formula; symmetry; case; method; remark; result
monoclinic Y₄InGa₃Se₂; Pm; -; DFT (r2SCAN); -; formation energy -1.27 eV/atom
monoclinic Lu₄N₂O₃; C2/m; in the unit cell of La₄N₂O₃; DD-RSH-CAM; -; calculated band gap 3.20 eV
cubic Cs₂NaAlH₆; Fm3̄m; -; DFT-PBEsol; without LO-TO splitting; highest zone-center phonon 1414 cm-1
FrLaS2; P63/mmc; -; DFT-PBEsol; -; volume 32.2 Å³/atom
rhombohedral Mo₃C₂; R3̄c; -; MACE-MPA-0 (machine-learned potential); -; volume 11.6 Å³/atom
tetragonal ScAgS₂; P4̄2₁m; in the unit cell of ScAgSe₂; DFT (r2SCAN); -; calculated smallest direct gap 1.122 eV
tetragonal PtCu₂Ga; P4/mmm; -; hybrid DFT (HSE06); -; bulk modulus 163 GPa
orthorhombic Ca₂FeO₃; Immm; -; r2SCAN+rVV10; not the ground state; volume 12.3 Å³/atom